DFT results

We ran r2SCAN with HSE06 band edges on Hf2Ni on Ga2AsSb(001) (remark: this method failed its lab check) and found that its Schottky barrier to the conduction band is 0.03 eV and its Schottky barrier to the valence band is 0.39 eV.

We ran r2SCAN+rVV10 with HSE06 band edges on P4/mmm Sr2Nb5O9(001) on Pnma PbCl2(100) (remark: this method failed a lab check: a barrier's change between two metals on one substrate) and found that its Schottky barrier to the conduction band is 0.13 eV.

When Ni(100)/1L-Bi<sub>2</sub>Se<sub>3</sub> is calculated with r2SCAN+rVV10 with HSE06 band edges (remark: the sheet didn't stay whole; this method failed a lab check: a barrier's change between two contacts, against spectra), the Schottky barrier to the conduction band is -0.691 eV.

When Ta<sub>2</sub>Se/1L-BiOCl is calculated with r2SCAN+rVV10 with HSE06 band edges (remark: this method failed a lab check: a barrier's change between two contacts, against spectra), the Schottky barrier to the conduction band is -0.378 eV.